Computed values

crystal; symmetry; functional; ⟨d_NN⟩ (La site, 4-fold coordination) [angstrom]
LaSiO; C2/m; PBEsol; 2.384
La2Ge2Te7; C2/m; PBEsol; 3.169